Simulation summary

PBE+D3(BJ) predicts that a neutral S vacancy (6-fold site) in Sb2S3 (R-3m) (35-atom cell, S-rich) has an E_form of 1.92 eV.
GGA-PBEsol predicts that the neutral point defect Vac_Si in IrCoGeSi (P21) (32-atom cell, from the pure elements) has an E_form of 1.83 eV.